Relaxed structures from a DFT study of interstitial O near the interface of amorphous HfO2 on amorphous InGaZnO4

They can include metastable forms and reference structures, such as a clean host or a free molecule. Learned potentials proposed many of the starting structures, and made any amorphous part.

A periodic cell (Ga20Hf40In20O161Zn20, charge -2), relaxed in r2SCAN:
261
Lattice="11 0 0 0 11 0 0 0 26.3517" pbc="T T T"
O 6.119 8.334 0.046
In 1.744 9.423 0.126
O 4.112 6.077 0.402
O 5.304 10.998 0.39
O 5.265 3.878 0.497
Ga 0.873 4.352 0.717
O 3.445 8.475 0.747
In 9.46 2.123 0.785
Zn 5.28 1.975 0.853
O 10.424 5.65 0.983
O 0.3 7.979 1.06
Zn 7.035 7.574 1.635
O 7.596 9.728 1.611
O 7.25 5.542 1.689
O 0.805 10.312 1.836
In 1.925 1.066 1.917
In 4.849 9.649 1.877
In 9.739 9.623 1.855
O 0.808 2.867 1.975
O 1.855 5.364 2.019
Zn 7.285 0.578 2.08
O 3.705 2.132 2.23
Zn 5.925 4.221 2.336
Ga 9.001 5.53 2.325
In 3.568 6.737 2.288
O 6.65 2.381 2.393
Ga 0.612 6.76 2.427
O 8.877 7.507 2.354
O 9.307 0.801 2.537
O 9.247 3.662 2.642
Zn 2.99 3.802 2.838
O 5.378 7.797 2.782
O 3.219 10.471 2.937
O 1.91 7.819 3.205
O 4.54 4.943 3.445
O 5.856 10.882 3.446
Ga 1.589 9.637 3.577
O 10.484 5.928 3.692
Zn 4.262 0.996 3.756
Zn 8.006 2.65 3.788
In 0.146 3.846 3.771
O 10.387 9.35 3.942
O 1.218 0.666 4.105
In 9.179 7.647 4.533
In 10.182 0.459 4.561
O 2.045 3.981 4.573
O 7.76 5.974 4.561
In 5.853 7.105 4.684
O 3.715 6.842 4.946
Ga 6.85 10.357 4.868
O 7.301 8.624 5.009
O 8.194 0.629 5.241
O 10.242 2.667 5.206
O 6.897 3.166 5.28
O 3.753 1.757 5.455
In 3.688 4.803 5.517
O 2.057 9.456 5.459
Ga 7.314 4.81 5.913
In 2.016 0.651 6.087
Ga 3.02 8.033 6.113
Zn 5.427 2.166 6.151
O 5.676 5.609 6.307
O 5.992 0.087 6.358
O 9.942 7.561 6.501
O 10.961 10.789 6.498
Zn 0.417 8.847 6.748
O 4.746 8.496 6.753
Ga 10.649 3.086 6.944
Ga 7.749 1.006 7.063
O 0.096 4.797 7.437
O 8.354 4.934 7.447
O 1.846 7.454 7.399
Ga 4.874 10.163 7.496
O 1.004 1.956 7.627
O 3.32 4.51 7.561
Ga 9.785 6.129 7.594
Zn 5.566 6.982 7.703
O 3.143 10.768 7.726
O 6.455 2.208 7.801
O 9.196 2.199 7.762
Zn 1.78 5.629 8.057
O 8.451 10.635 8.1
In 10.401 0.419 8.436
O 7.195 7.296 8.689
O 0.597 9.557 8.843
In 7.809 3.466 8.942
O 5.73 10.406 9.087
Zn 2.03 2.293 9.175
Ga 4.221 4.54 9.248
O 4.522 6.451 9.247
O 10.26 6.703 9.339
In 7.562 9.213 9.268
Ga 2.376 10.015 9.254
Zn 5.521 1.398 9.474
O 3.934 2.691 9.569
O 6.105 4.481 10.005
O 3.632 8.912 10.003
O 2.406 5.405 10.099
Ga 10.899 8.355 10.076
O 2.155 0.476 10.303
O 7.197 1.968 10.335
O 10.11 0.936 10.413
In 6.33 6.6 10.545
Ga 3.154 7.145 10.525
O 9.054 3.97 10.585
O 9.274 9.052 10.616
Ga 9.639 5.702 10.776
O 1.333 2.775 10.949
O 1.391 7.908 11.08
O 6.494 8.776 11.105
Ga 4.924 9.85 11.094
O 5.056 0.681 11.328
In 8.347 0.646 11.395
Zn 0.654 0.585 11.571
In 3.383 1.849 11.582
Ga 1.704 4.431 11.63
O 8.182 6.433 11.611
Zn 6.761 3.314 11.734
O 0.011 5.246 11.902
O 4.538 6.748 11.868
O 3.478 3.924 12.16
In 9.899 3.23 12.439
In 8.575 8.44 12.558
O 0.267 9.938 12.58
O 4.229 9.415 12.774
O 7.956 2.161 12.922
Ga 4.457 5.236 12.882
Ga 1.048 8.313 12.968
O 6.176 4.525 13.125
O 8.093 10.492 13.056
O 10.777 1.533 13.183
O 2.634 0.996 13.319
O 10.379 7.479 13.371
O 2.002 6.678 13.451
Zn 5.507 8.249 13.488
O 1.145 3.9 13.571
Zn 7.759 5.773 13.69
O 7.201 7.602 13.829
O 9.388 4.595 13.97
Zn 10.282 10.711 13.99
Hf 0.213 5.713 14.137
Zn 3.273 10.303 14.152
Hf 1.42 2.109 14.457
Hf 7.445 0.971 14.656
O 4.252 5.519 14.71
O 1.841 8.848 14.732
O 5.665 2.264 15.049
Hf 2.968 7.122 15.278
O 4.688 8.203 15.315
Hf 5.661 4.238 15.398
O 8.997 10.903 15.43
O 0.681 0.321 15.535
O 7.34 5.186 15.631
O 6.088 10.824 15.702
O 8.436 2.359 15.759
O 2.881 2.64 15.799
O 1.628 5.629 15.834
O 0.084 2.818 15.893
O 10.183 6.021 15.907
O 3.357 10.723 16.049
Hf 9.173 4.277 16.199
Hf 4.5 1.279 16.488
Hf 10.035 1.185 16.635
Hf 1.287 9.719 16.726
Hf 5.795 9.051 16.778
O 7.489 8.099 16.908
O 2.376 7.843 17.126
O 10.78 8.264 17.118
O 5.364 4.288 17.326
Hf 1.743 3.373 17.434
Hf 0.574 6.414 17.47
O 10.845 4.329 17.65
O 5.062 7.4 17.924
O 10.442 10.593 17.854
O 5.802 1.458 17.988
O 8.272 4.65 17.951
Hf 9.016 8.781 18.128
O 3.439 2.314 18.226
Hf 6.71 6.117 18.191
O 9.31 2 18.331
O 2.242 10.237 18.34
O 1.012 1.903 18.486
O 2.079 5.144 18.538
O 5.077 9.914 18.526
O 7.931 10.431 18.569
Hf 5.176 3.204 19.134
Hf 3.519 8.479 19.069
O 8.066 7.219 19.191
Hf 9.776 3.837 19.326
O 10.539 6.125 19.303
Hf 2.52 0.848 19.644
Hf 6.256 0.256 19.731
Hf 9.584 0.434 19.685
O 5.835 5.263 19.721
O 1.646 7.742 19.66
O 6.855 2.508 20.03
O 9.955 8.877 19.965
O 4.52 1.3 20.308
Hf 1.345 5.771 20.379
O 0.467 0.202 20.562
O 8.618 4.856 20.573
O 2.943 9.941 20.618
O 0.415 4.001 20.654
O 4.224 7.554 20.707
O 9.631 2.22 20.78
O 4.155 3.846 20.806
Hf 9.203 6.816 20.948
O 8.044 0.1 20.975
Hf 0.747 9.155 21.057
O 2.238 2.017 21.311
O 5.827 9.953 21.372
Hf 4.629 5.682 21.645
Hf 7.447 3.567 21.658
O 0.152 6.976 21.726
O 7.789 7.925 21.849
Hf 0.351 2.24 21.86
O 2.514 5.865 21.991
Hf 4.081 2.358 22.342
O 6.488 5.228 22.308
Hf 4.07 9.26 22.34
O 10.317 9.493 22.526
Hf 7.517 9.855 22.51
O 6.173 2.266 22.63
O 2.074 8.638 22.575
O 4.035 0.253 22.825
O 8.96 5.796 22.893
O 8.604 3.018 23.187
O 5.189 7.593 23.177
O 4.219 4.252 23.294
O 0.559 0.834 23.413
O 0.304 3.417 23.49
Hf 1.477 6.939 23.455
Hf 7.245 6.743 23.613
O 8.618 0.201 23.834
O 2.997 2.056 24.108
O 7.712 8.634 24.227
O 6.263 10.79 24.215
Hf 9.604 4.425 24.346
Hf 10.392 10.4 24.284
Hf 7.271 1.81 24.411
O 0.076 6.004 24.643
O 2.981 6.37 24.587
O 3.789 9.35 24.565
Hf 4.185 0.402 24.846
O 5.845 5.883 24.925
O 0.601 8.594 24.859
Hf 1.161 2.097 24.975
O 5.379 2.087 25.11
Hf 4.041 4.517 25.327
O 8.506 6.159 25.354
Hf 4.516 7.556 25.364
O 8.131 3.422 25.576
Hf 7.306 9.917 25.829
O 10.798 0.801 25.884
O 10.678 3.404 25.935
Hf 10.148 7.277 25.894
O 2.246 3.748 25.962
O 9.368 9.298 26.018
O 2.434 0.497 26.127
Zn 6.966 4.872 26.213
O 7.845 0.922 26.311

A periodic cell (Ga20Hf40In20O161Zn20, charge -2), relaxed in r2SCAN:
261
Lattice="11 0 0 0 11 0 0 0 26.3517" pbc="T T T"
O 7.873 1.058 0.06
O 6.05 8.583 0.114
In 1.7 9.305 0.195
O 2.178 2.123 0.426
O 4.423 5.752 0.414
O 4.508 0.26 0.497
O 3.455 8.315 0.59
Ga 1.285 3.905 0.73
In 9.56 2.238 0.898
Zn 4.88 2.095 1.028
O 10.283 5.761 0.983
O 0.23 8.021 1.072
O 7.704 9.853 1.483
O 7.134 5.648 1.655
Zn 6.974 7.742 1.654
In 9.753 9.554 1.842
In 4.741 9.673 1.783
O 1.89 5.245 1.938
O 0.792 10.344 1.851
Zn 7.228 0.68 1.986
In 3.605 6.661 2.106
In 1.855 1.138 2.186
O 6.487 2.507 2.245
O 0.544 2.871 2.219
Ga 8.92 5.633 2.295
Ga 0.597 6.644 2.3
O 8.742 7.587 2.444
Zn 6.03 4.316 2.543
O 3.682 2.25 2.604
O 9.134 1.035 2.717
O 9.075 3.821 2.732
O 5.292 7.858 2.766
O 1.932 7.736 3.046
O 3.174 10.41 3.023
Zn 2.954 3.894 3.133
O 5.873 10.906 3.366
O 4.565 5.074 3.488
Ga 1.546 9.518 3.59
Zn 7.962 2.557 3.717
O 10.465 6.033 3.688
Zn 4.244 0.886 3.888
In 10.987 3.972 3.88
O 10.373 9.366 3.939
O 1.171 0.65 4.19
In 10.134 0.48 4.599
O 7.664 5.982 4.557
In 9.116 7.666 4.565
O 1.919 4.144 4.739
In 5.743 7.079 4.651
Ga 6.802 10.353 4.843
O 7.206 8.611 5.008
O 3.641 6.864 5.056
O 6.806 3.152 5.172
O 8.153 0.579 5.3
O 10.2 2.684 5.277
O 3.676 1.718 5.543
O 1.955 9.378 5.48
In 3.602 4.877 5.68
Ga 7.247 4.772 5.873
In 1.947 0.617 6.148
Zn 5.383 2.165 6.132
Ga 2.971 8.043 6.237
O 5.917 0.08 6.328
O 5.616 5.557 6.345
O 9.875 7.566 6.528
O 10.901 10.785 6.537
O 4.709 8.486 6.83
Zn 0.352 8.841 6.788
Ga 10.614 3.096 7.003
Ga 7.71 0.989 7.088
O 8.295 4.915 7.406
O 0.023 4.809 7.523
O 1.79 7.471 7.52
Ga 4.838 10.17 7.509
Ga 9.697 6.137 7.625
O 0.959 1.95 7.68
O 3.214 4.501 7.68
Zn 5.568 6.962 7.713
O 3.086 10.712 7.737
O 6.424 2.217 7.773
O 9.154 2.194 7.795
Zn 1.688 5.646 8.175
O 8.411 10.644 8.151
In 10.363 0.437 8.475
O 7.207 7.266 8.691
In 7.773 3.478 8.93
O 0.548 9.586 8.879
O 5.707 10.421 9.09
Zn 2.03 2.306 9.189
Ga 4.186 4.55 9.315
O 4.513 6.455 9.273
In 7.528 9.193 9.271
Ga 2.336 9.997 9.289
O 10.218 6.723 9.361
Zn 5.502 1.405 9.472
O 3.932 2.684 9.594
O 6.083 4.483 10.03
O 3.619 8.913 10.015
Ga 10.862 8.374 10.101
O 2.402 5.417 10.17
O 2.16 0.478 10.318
O 7.175 1.978 10.312
O 10.087 0.983 10.448
O 9.006 3.993 10.585
In 6.323 6.595 10.559
Ga 3.15 7.159 10.556
O 9.235 9.078 10.63
Ga 9.618 5.711 10.797
O 1.337 2.779 10.969
O 1.373 7.925 11.073
O 6.46 8.761 11.096
Ga 4.909 9.86 11.088
O 5.075 0.682 11.349
In 8.302 0.637 11.365
Zn 0.653 0.626 11.575
In 3.396 1.841 11.594
O 8.169 6.451 11.636
Zn 6.765 3.332 11.722
Ga 1.707 4.423 11.68
O 10.99 5.226 11.909
O 4.543 6.752 11.895
O 3.502 3.912 12.168
In 9.872 3.221 12.418
O 0.248 9.946 12.541
In 8.564 8.457 12.575
O 4.204 9.412 12.757
O 7.947 2.164 12.893
Ga 4.471 5.229 12.893
Ga 1.048 8.331 12.957
O 8 10.496 13.02
O 6.195 4.533 13.136
O 10.783 1.561 13.196
O 2.626 1.001 13.32
O 2.005 6.684 13.42
O 10.378 7.492 13.361
Zn 5.5 8.248 13.451
O 1.174 3.923 13.586
Zn 7.761 5.792 13.716
O 7.197 7.623 13.855
O 9.387 4.594 13.965
Zn 10.307 10.724 13.964
Hf 0.211 5.728 14.124
Zn 3.292 10.316 14.147
Hf 1.436 2.127 14.465
Hf 7.42 0.958 14.61
O 4.262 5.513 14.718
O 1.84 8.857 14.704
O 5.655 2.246 15.03
Hf 2.984 7.134 15.242
O 4.694 8.226 15.283
Hf 5.672 4.221 15.389
O 8.981 10.877 15.361
O 0.679 0.323 15.491
O 8.422 2.347 15.717
O 7.344 5.194 15.659
O 6.095 10.812 15.688
O 2.889 2.637 15.818
O 1.637 5.659 15.799
O 0.078 2.795 15.899
O 10.187 6.015 15.897
O 3.35 10.744 16.031
Hf 9.201 4.254 16.175
Hf 4.538 1.258 16.507
Hf 10.004 1.156 16.561
Hf 5.855 9.016 16.742
Hf 1.298 9.735 16.695
O 7.533 8.027 16.904
O 2.401 7.854 17.095
O 10.806 8.253 17.098
O 5.381 4.227 17.306
Hf 0.604 6.41 17.439
Hf 1.786 3.359 17.467
O 10.894 4.332 17.624
O 5.101 7.371 17.84
O 10.503 10.599 17.773
O 8.313 4.589 17.927
O 5.878 1.439 17.996
Hf 6.772 6.095 18.119
Hf 9.052 8.732 18.129
O 3.485 2.258 18.225
O 9.339 1.95 18.295
O 2.258 10.26 18.304
O 2.128 5.151 18.512
O 5.12 9.89 18.47
O 7.972 10.386 18.526
O 1.031 1.982 18.617
Hf 3.547 8.485 18.96
Hf 5.255 3.169 19.134
O 8.137 7.159 19.184
Hf 9.838 3.741 19.277
O 10.582 6.135 19.273
Hf 9.706 0.375 19.636
O 5.857 5.27 19.646
O 1.655 7.761 19.622
Hf 6.35 0.214 19.742
Hf 2.578 0.823 19.655
O 9.997 9.027 19.921
O 6.86 2.427 20.163
O 4.577 1.234 20.309
Hf 1.416 5.777 20.356
O 8.612 4.699 20.493
O 0.562 0.161 20.55
O 0.426 4.052 20.65
O 4.263 7.556 20.567
O 3.029 9.901 20.55
O 4.177 3.789 20.725
O 9.68 2.193 20.776
O 8.157 0.136 20.916
Hf 9.29 6.57 20.9
Hf 0.815 9.118 21.025
O 2.289 1.995 21.321
O 6.056 9.866 21.372
Hf 4.713 5.684 21.532
O 0.18 6.995 21.697
Hf 0.4 2.249 21.839
Hf 7.59 3.427 21.771
O 8.006 7.777 21.823
O 2.58 5.911 21.944
O 6.558 5.111 22.222
Hf 4.26 9.18 22.171
Hf 4.144 2.298 22.276
Hf 8.04 9.73 22.384
O 2.113 8.66 22.544
O 10.174 9.52 22.513
O 4.109 0.196 22.73
O 8.994 5.54 22.816
O 6.146 2.358 22.865
O 5.207 7.309 22.93
O 4.212 4.293 23.131
O 0.504 0.858 23.318
O 8.607 2.86 23.41
O 0.321 3.396 23.465
Hf 7.284 6.663 23.456
Hf 1.538 6.953 23.453
O 8.586 10.917 24.019
O 7.26 8.678 24.072
O 3.238 2.07 24.175
O 4.153 9.215 24.318
Hf 9.729 4.361 24.393
Hf 10.585 10.396 24.364
O 0.085 5.975 24.543
O 3.076 6.504 24.605
O 6.095 0.297 24.749
Hf 7.113 2.092 24.746
Hf 3.993 0.193 24.77
O 5.926 5.866 24.842
O 0.612 8.478 24.804
Hf 1.232 2.042 24.977
Hf 4.036 4.469 25.082
O 8.49 6.304 25.203
O 2.001 10.867 25.223
Hf 4.694 7.502 25.257
O 2.156 4.152 25.458
O 5.485 3.056 25.723
Hf 7.442 10.014 25.687
O 8.252 3.609 25.766
Hf 10.175 7.218 25.83
O 10.664 0.855 25.852
O 9.387 9.193 25.9
O 10.808 3.414 25.999
Zn 7.037 5.053 26.195

A periodic cell (Ga20Hf40In20O161Zn20, charge +1, net moment 1 μB), relaxed in r2SCAN:
261
Lattice="11 0 0 0 11 0 0 0 26.3517" pbc="T T T"
O 7.832 1.017 0.044
O 6.01 8.353 0.122
O 4.242 5.573 0.233
In 1.743 9.314 0.244
O 5.155 0.07 0.44
Ga 0.933 4.358 0.736
O 3.409 8.177 0.733
In 9.472 2.205 0.864
O 10.415 5.648 0.948
Zn 5.24 2.025 1.003
O 0.178 8.025 1.097
O 4.451 5.212 1.479
O 7.602 9.761 1.53
O 7.172 5.452 1.714
Zn 6.973 7.559 1.67
In 4.814 9.558 1.802
O 0.732 10.345 1.817
In 1.887 1.072 1.906
In 9.687 9.617 1.853
O 0.809 2.894 2.002
O 1.872 5.449 2.003
Zn 7.253 0.6 2.063
O 3.674 2.146 2.215
O 6.646 2.453 2.324
Ga 8.977 5.529 2.299
O 8.793 7.483 2.346
Ga 0.544 6.758 2.403
O 9.244 0.869 2.62
O 9.232 3.669 2.632
In 3.479 6.787 2.723
O 3.167 10.414 2.835
O 5.352 7.789 2.882
Zn 3.03 3.778 2.98
Zn 6.193 4.216 2.957
O 1.758 7.864 3.25
O 5.835 10.87 3.383
Ga 1.51 9.685 3.61
Zn 4.198 0.904 3.732
O 10.424 5.93 3.668
Zn 8.15 2.472 3.842
In 0.119 3.865 3.799
O 4.577 4.74 3.793
O 10.332 9.365 3.926
O 1.211 0.654 4.098
In 9.155 7.641 4.544
In 10.175 0.437 4.614
O 1.99 4.074 4.607
O 7.676 6.016 4.567
Ga 6.835 10.412 4.833
O 3.658 6.842 4.937
In 5.843 7.225 4.856
O 7.334 8.7 5.012
O 6.821 3.272 5.066
O 8.155 0.715 5.223
O 10.202 2.663 5.204
O 3.728 1.737 5.401
O 2.062 9.48 5.455
In 3.648 4.783 5.675
Ga 7.261 4.828 5.919
Zn 5.435 2.174 6.045
In 2.013 0.649 6.115
Ga 2.983 8.05 6.133
O 5.96 0.106 6.317
O 5.65 5.653 6.383
O 9.926 7.552 6.499
O 10.955 10.778 6.506
O 4.761 8.472 6.7
Zn 0.388 8.835 6.807
Ga 10.628 3.09 6.955
Ga 7.729 1.005 7.089
O 0.072 4.799 7.446
O 8.339 4.916 7.415
O 1.832 7.452 7.41
Ga 4.874 10.156 7.467
O 0.996 1.957 7.618
Ga 9.756 6.127 7.605
O 6.448 2.265 7.706
O 3.251 4.509 7.66
O 3.139 10.728 7.716
O 9.185 2.192 7.765
Zn 5.543 6.994 7.793
O 8.45 10.617 8.067
Zn 1.718 5.648 8.156
In 10.389 0.423 8.452
O 7.205 7.283 8.712
O 0.586 9.556 8.843
In 7.789 3.481 8.931
O 5.742 10.415 9.04
Zn 2.015 2.3 9.18
Ga 4.191 4.54 9.332
O 4.505 6.449 9.307
O 10.264 6.7 9.345
In 7.559 9.211 9.266
Ga 2.372 10.008 9.266
Zn 5.495 1.397 9.44
O 3.93 2.676 9.571
O 6.09 4.483 10.044
O 3.638 8.91 10.002
O 2.389 5.416 10.149
Ga 10.889 8.364 10.092
O 2.142 0.479 10.292
O 7.172 1.964 10.274
O 10.087 0.951 10.419
O 9.017 3.985 10.582
In 6.335 6.604 10.583
Ga 3.147 7.159 10.578
O 9.262 9.06 10.615
Ga 9.629 5.706 10.785
O 1.334 2.767 10.961
O 1.386 7.922 11.087
O 6.482 8.784 11.101
Ga 4.913 9.849 11.104
O 5.064 0.673 11.312
In 8.3 0.649 11.359
Zn 0.641 0.61 11.569
In 3.387 1.833 11.581
O 8.184 6.444 11.635
Zn 6.749 3.336 11.708
Ga 1.698 4.415 11.665
O 10.986 5.218 11.92
O 4.545 6.758 11.914
O 3.502 3.917 12.137
In 9.852 3.229 12.434
In 8.569 8.45 12.561
O 0.263 9.947 12.565
O 4.206 9.41 12.771
O 7.915 2.167 12.886
Ga 4.462 5.222 12.894
Ga 1.04 8.324 12.972
O 8.071 10.506 13.03
O 10.755 1.553 13.196
O 6.193 4.534 13.157
O 2.624 0.998 13.319
O 1.999 6.678 13.444
O 10.375 7.482 13.374
Zn 5.493 8.232 13.461
O 1.171 3.912 13.589
Zn 7.766 5.801 13.726
O 7.199 7.626 13.851
Zn 10.243 10.715 13.945
O 9.373 4.59 13.991
Hf 0.205 5.716 14.129
Zn 3.265 10.307 14.144
Hf 1.41 2.11 14.451
Hf 7.413 0.962 14.616
O 4.246 5.492 14.723
O 1.833 8.84 14.736
O 5.646 2.244 15.041
Hf 2.977 7.108 15.259
O 4.691 8.198 15.301
Hf 5.678 4.222 15.372
O 8.955 10.873 15.396
O 0.655 0.305 15.514
O 8.417 2.35 15.72
O 7.336 5.214 15.702
O 6.077 10.814 15.701
O 2.866 2.604 15.822
O 1.632 5.631 15.828
O 0.077 2.788 15.919
O 10.184 6.005 15.917
O 3.338 10.714 16.047
Hf 9.185 4.251 16.195
Hf 4.508 1.248 16.488
Hf 9.994 1.147 16.573
Hf 5.827 9.023 16.741
Hf 1.286 9.714 16.687
O 7.503 8.025 16.915
O 2.388 7.83 17.126
O 10.793 8.244 17.123
O 5.369 4.264 17.305
Hf 0.59 6.395 17.442
Hf 1.755 3.34 17.451
O 10.873 4.319 17.651
O 10.456 10.584 17.824
O 5.074 7.383 17.88
O 5.844 1.443 18.005
O 8.299 4.593 17.971
Hf 6.752 6.099 18.091
Hf 9.03 8.736 18.122
O 3.46 2.251 18.229
O 9.317 1.972 18.301
O 2.235 10.227 18.329
O 2.102 5.125 18.543
O 5.088 9.894 18.499
O 7.942 10.381 18.55
O 1.015 1.943 18.611
Hf 3.53 8.471 18.969
Hf 5.221 3.197 19.086
O 8.109 7.16 19.177
Hf 9.809 3.777 19.305
O 10.575 6.095 19.321
Hf 9.642 0.412 19.63
Hf 2.526 0.817 19.622
Hf 6.298 0.218 19.709
O 5.849 5.277 19.665
O 1.653 7.741 19.672
O 9.962 8.87 19.974
O 6.824 2.479 20.14
O 4.536 1.232 20.333
Hf 1.373 5.731 20.361
O 0.482 0.143 20.593
O 8.634 4.774 20.57
O 4.266 7.584 20.628
O 2.967 9.897 20.592
O 4.125 3.811 20.68
O 0.425 3.995 20.717
O 9.664 2.188 20.766
O 8.086 0.142 20.912
Hf 9.247 6.704 20.897
Hf 0.789 9.091 21.014
O 2.245 1.958 21.336
O 5.957 9.908 21.425
Hf 4.676 5.69 21.484
Hf 7.506 3.513 21.71
O 0.157 6.999 21.749
Hf 0.363 2.201 21.854
O 7.862 7.81 21.855
O 2.554 5.926 21.961
Hf 4.116 2.268 22.193
Hf 4.157 9.214 22.205
O 6.486 5.191 22.275
Hf 7.869 9.77 22.392
O 2.067 8.664 22.593
O 10.035 9.53 22.568
O 3.991 0.206 22.815
O 6.132 2.379 22.841
O 8.943 5.67 22.894
O 4.135 4.24 23.047
O 5.066 7.388 23.09
O 8.668 2.904 23.252
O 0.603 0.799 23.447
Hf 1.526 6.935 23.432
O 0.369 3.376 23.508
Hf 7.226 6.708 23.54
O 8.492 0.105 23.994
O 7.224 8.727 24.123
O 3.252 2.152 24.226
Hf 9.696 4.397 24.323
Hf 10.381 10.405 24.356
O 6.101 0.249 24.523
O 3.915 9.282 24.52
Hf 7.277 1.954 24.559
O 0.08 6.019 24.599
O 2.966 6.302 24.691
Hf 4.111 0.27 24.842
O 5.839 5.797 24.93
O 0.606 8.632 24.883
Hf 1.151 2.062 25.01
Hf 3.997 4.121 24.957
Hf 4.542 7.473 25.228
O 8.455 6.323 25.305
O 5.528 2.931 25.637
O 8.245 3.554 25.629
Hf 7.239 9.997 25.786
O 10.726 0.846 25.894
O 10.753 3.395 25.948
Hf 10.146 7.287 25.859
O 9.271 9.247 25.885
O 2.27 3.666 25.976
O 2.357 0.411 26.079
Zn 7.067 4.972 26.205
